RbOs2O6 β-pyrochlore by LAK → formation energy per atom -1.45 eV per atom
sillenite-type Bi12GeO20 by BLYP → incompressibility 40 GPa [measured: bulk modulus = 63.3 GPa]
AsSeI in P2_1/c, No. 14 by r2SCANh → formation energy per atom -0.19 eV per atom
NaV2O4 in C2/c, No. 15 by DFT-r2SCAN → unit-cell parameter a 11.742 angstrom, b-axis length 5.760 angstrom, lattice parameter c 5.066 angstrom, crystallographic angle β 107.33 deg